| Compound | Space group | System | Functional | Remark | Result |
|---|---|---|---|---|---|
| LaNiGe | P4/nmm | (100) facet, 6.3 Å thick film | mBEEF | - | theoretical band gap E$_{g}$ 0.00 eV |
| hexagonal YGaO$_{3}$ | P6$_{3}$cm | $\mathrm{P_{Ga}}$, substituted fraction x = 1/6 | optPBE-vdW | - | energy of substitution 2.16 eV |
| MgLa2Y | I-4m2 | (100) surface, 12.3 Å film | GGA-PBEsol | - | WF 3.01 eV |
| Pb$_{2}$CdSe$_{2}$Te | Immm | neutral $\mathrm{Te_{Se}}$, 30-atom simulation cell, with respect to the elemental phases | DFT-LDA | doubtful: it includes the strain energy of another functional's geometry | defect formation enthalpy ΔH$_{f}$ 0.27 eV |
| HfPdIn | P31m | $\mathrm{Sn_{In}}$, substituted fraction x = 1/9 | rev-vdW-DF2 | - | density of electronic states g(E) within roughly 0.4 eV on either side of the Fermi level 0.482 states/eV per atom |
| UAsTe | P4/nmm | neutral $\mathrm{V_{U}}$, calculated in a cell of 24 atoms | HSE | - | density of electronic states g(E) within roughly 0.4 eV on either side of the Fermi level 0.233 states/eV per atom; spin polarization near the Fermi level 24.60 %; M$_{tot}$ per cell 14.16 μ_B; largest single-site spin moment (m$_{max}$) 1.985 μ_B |
| PtNi$_{3}$Si$_{4}$ | P2$_{1}$/m | (010) facet, 3.4 Å thick film | PET-OMat-S (machine-learned potential) | - | surface energy per unit area 1.32 J/m2 |
| CuHgSI | Pna2$_{1}$ | (010) facet, 8.3 Å thick film | HSEsol | - | E$_{vac}$ − E$_{CBM}$ 3.94 eV |
| Sn4Ge11Si | P3m1 | neutral Ge-on-Sn antisite (site 1 of 4), 48-atom cell | r²SCAN | - | density of electronic states g(E) within roughly 0.4 eV on either side of the Fermi level 0.129 states/eV per atom |
| MgAg$_{2}$SiS$_{4}$ | I-42m | (100) facet, 11.0 Å thick film | HSEsol | - | ionisation energy 7.00 eV |
| Hf2Zr2S3Se5 | P1 | - | HISS | - | theoretical largest energy gap near the Fermi level 1.296 eV; theoretical E$_{gap}$ (HOMO-LUMO) 1.296 eV |
| Y2SiSe | R-3m | (10-10) surface, 3.5 Å film | HSE | - | density of electronic states g(E) within roughly 0.2 eV on either side of the Fermi level 0.329 states/eV per atom |
| Y2CoIn8 | Cmmm | Hf substituting for Y, 1 in 6 | GGA-PBEsol | - | density of electronic states g(E) within roughly 0.4 eV on either side of the Fermi level 0.408 states/eV per atom |
| CaPtPdGa$_{5}$ | Imm2 | (100) facet, 9.8 Å thick film | SevenNet-l3i5 (machine-learned potential) | - | surface energy per unit area 0.69 J/m2 |
| Ag2Cu3 | P42/m | neutral Ag vacancy, 30-atom cell | GGA-PBEsol | - | density of electronic states g(E) within roughly 0.4 eV on either side of the Fermi level 0.292 states/eV per atom |
| Hf2CoCuGe2 | P3m1 | (11-20) surface, 8.1 Å film | AM05 | - | density of electronic states g(E) within roughly 0.2 eV on either side of the Fermi level 0.582 states/eV per atom |
| cinnabar-type mercury selenide | - | $\mathrm{Sn_{Se}}$, substituted fraction x = 1/12 | r2SCAN+D3(BJ) | - | lattice constant a 4.312 angstrom; cell length c 9.806 angstrom; average bond length at the dopant site (2 nearest neighbors) 2.695 angstrom; relative change in mean atomic volume 0.659 % |
| CrCo$_{2}$ | Cmcm | (001) facet, 9.8 Å thick film | PET-OMat-S (machine-learned potential) | - | surface energy per unit area 2.71 J/m2 |
| LuZnSn$_{2}$ | P4/nmm | (100) facet, 4.3 Å thick film | HSE | doubtful | density of electronic states g(E) within roughly 0.2 eV on either side of the Fermi level 0.396 states/eV per atom |
| Sr3SeTeS | C2/m | - | r²SCAN | doubtful | effective mass of electrons 0.39 m_0 |
| Ti$_{3}$SiGe$_{5}$ | C2 | - | PET-MAD-S 1.6 (machine-learned potential) | - | Hill-averaged shear modulus G$_{H}$ 76.18 GPa; modulus of elasticity (Hill average) 185.5 GPa; highest phonon frequency at q = 0 for the cell used in the calculation 319.6 cm^-1; mixing energy relative to TiSi$_{2}$ and TiGe$_{2}$ in the P6222 structure 10.67 meV atom⁻¹; ν$_{VRH}$ 0.217; polycrystalline longitudinal elastic wave velocity v$_{l}$ 5.753 km/s |
| MgZn$_{3}$S$_{2}$Se$_{2}$ | P3m1 | neutral $\mathrm{V_{S}}$ (site 2 of 4), 64-atom simulation cell, with respect to the elemental phases | GGA-PBEsol | - | defect formation enthalpy ΔH$_{f}$ 3.68 eV |
| Mg$_{2}$AuAg | Fm-3m | (110) facet, 11.5 Å thick film | SevenNet-l3i5 (machine-learned potential) | - | surface energy per unit area 0.66 J/m2 |
| Y2Fe3Si | P63/mmc | (10-10) surface, 4.4 Å film | HSE | - | net magnetization 1.13 μB per atom |
| ordered Na$_{0.5}$Li$_{0.5}$O | P6$_{3}$/mmc | - | GGA-PBEsol | - | mean atomic volume 10.2 Å³/atom |
| Sr2SnSb2 | P4/mbm | - | GGA-PBEsol | doubtful | density of electronic states g(E) within roughly 0.2 eV on either side of the Fermi level 0.540 states/eV per atom |
| Sc4SnC2Se | P-6m2 | - | HSE | - | density of electronic states g(E) within roughly 0.4 eV on either side of the Fermi level 0.182 states/eV per atom |
| alpha-molybdenum diboride | - | (11-20) facet, 4.5 Å thick film | r2SCAN+rVV10 | - | density of electronic states g(E) within roughly 0.2 eV on either side of the Fermi level 0.557 states/eV per atom |
| In$_{3}$Ga$_{2}$Al$_{3}$P$_{8}$ | Pm | neutral $\mathrm{Ga_{Al}}$ (site 3 of 3), calculated in a cell of 32 atoms | DD-r2SCANH | - | theoretical largest energy gap near the Fermi level 2.175 eV; theoretical E$_{gap}$ (HOMO-LUMO) 2.175 eV |
| Pt$_{2}$AgTe$_{3}$ | P-3m1 | - | MACE-MPA-0 (machine-learned potential) | - | minimum optical phonon frequency ω$_{min}$ at the Γ point (imaginary modes negative) 47.60 cm^-1 |
| Ta$_{4}$V$_{4}$Pd | Cm | - | HSE03 | - | density of electronic states g(E) within roughly 0.4 eV on either side of the Fermi level 0.764 states/eV per atom |
| Sc5As4Se | Immm | - | HSE | doubtful: it includes the strain energy of another functional's geometry | heat of formation -1.69 eV per atom |